First-principles data

HoCuPH (space group P4/nmm); HSE06 hybrid DFT (remark: 4f levels left out); calculated band-gap energy 0.00 eV
KCu2NbSe4 (space group Ama2); r2SCAN+rVV10; calculated band-gap energy 1.59 eV
Cs2RbKI4 (space group P4/mmm); G0W0 with spin-orbit coupling; calculated band-gap energy 5.86 eV
In4S3 (space group Pnnm); G0W0 with spin-orbit coupling; calculated band-gap energy 1.34 eV
LaPaO4 (space group I41/amd); HSE06 hybrid DFT; calculated band-gap energy 4.53 eV
BaPbBr2F2 (space group P4mm); r2SCAN meta-GGA; calculated band-gap energy 3.73 eV
KTl2ScCl6 (space group Fm-3m); HSE06 hybrid DFT; calculated band-gap energy 5.10 eV
SrIn2P2 (space group P63/mmc); r2SCAN meta-GGA; calculated band-gap energy 0.71 eV
BaSn2P2 (space group R-3m); HSE06 hybrid DFT; calculated band-gap energy 0.17 eV
Rb2VOF5 (space group I4mm); HSE06 hybrid DFT; calculated band-gap energy 4.94 eV
AuSiAs (space group Pca21); HSE06 hybrid DFT; calculated band-gap energy 0.00 eV
Zn4P2Se (space group P42/nmc); HSE06 hybrid DFT; calculated band-gap energy 1.72 eV
Rb2P3 (space group Fmmm); r2SCAN meta-GGA; calculated band-gap energy 0.99 eV
Sr2PtZnGe2 (space group P-6m2); DFT (PBEsol); calculated band-gap energy 0.00 eV
Lu2CdTe4 (space group Fd-3m); HSE06 hybrid DFT; calculated band-gap energy 0.68 eV
Cu2Zr2Te5 (space group P-3m1), no spin; r2SCAN meta-GGA; calculated band-gap energy 0.00 eV
CaMg2As2 (space group P-3m1); DD-r2SCANH with spin-orbit coupling; calculated band-gap energy 2.19 eV
bismuth oxysulphide (Bi2O2S) (space group Pnnm); HSE06 hybrid DFT; calculated band-gap energy 1.58 eV
KPtCd4As2 (space group R-3m); r2SCAN meta-GGA; calculated band-gap energy 0.00 eV
thallium lead trichloride (TlPbCl3) (space group R3c); DD-r2SCANH with spin-orbit coupling; calculated band-gap energy 4.38 eV
Tl3Cu3Ta2S8 (space group C2); HSE06 hybrid DFT; calculated band-gap energy 2.74 eV
Y2TiSiO7 (space group Cm); PBE0; calculated band-gap energy 7.02 eV
LiY2AgO4 (space group C2); DD-r2SCANH with spin-orbit coupling; calculated band-gap energy 2.88 eV
RbBaInI4 (space group Cc); G0W0 with spin-orbit coupling; calculated band-gap energy 4.42 eV